tetragonal Cd1 Na2 Se4 Sn1 (001) surface (space group I-42m, #121) by r2SCAN+rVV10 -> ionization energy 3.57 eV
Zn16Hf7MoO32 (space group C2/m) by r2SCANh -> theoretical electronic band gap 1.77 eV
Er4P3Te (space group P63/mmc) by r2SCAN -> elastic shear modulus 61 GPa, E 149 GPa
monoclinic F2 O5 Rb12 (space group C2/m, #12) by r2SCAN -> net spin moment 0.00 μB/atom
tetragonal Ba1 Ge2 Mg6 (space group P4/mmm, #123), compare: mixture by LDA against the same mixture relaxed again -> formation energy with respect to competing phases (LDA) 32 meV atom⁻¹
BaPd5Si12 (space group C2/m) by r2SCAN -> formation energy -0.27 eV per atom
half-Heusler MnAuSn by r2SCAN -> mean atomic volume 21.3 A^3/atom
tetragonal Ba2 Gd2 O5 (102) surface (space group P4mm, #99) by r2SCAN -> surface energy σ 0.64 J/m^2